Simulation summary

## As₂FeO₇Rb (P1̄)
HSE06 results
theoretical band gap: 4.2 eV

## C₁₂H₈O₁₄Sr₂ (P1̄)
HSE06 results
theoretical band gap: 3.9 eV

## GaMg₃Sr (P2₁/m)
r2SCAN results
theoretical band gap: 0.0 eV

## C16H9NO6 (Pc)
HSE06 results
theoretical band gap: 2.5 eV

## Pd₇Zr (I4/mmm)
r2SCAN results
theoretical band gap: 0.0 eV

## Ag₃Br₅ (P1̄)
HSE06 results
theoretical band gap: 1.5 eV

## CuHgO₄Pd (Imma)
HSE06 results
theoretical band gap: 1.7 eV

## AgBr₆InNa (P312)
r²SCAN+rVV10 results
theoretical band gap: 0.0 eV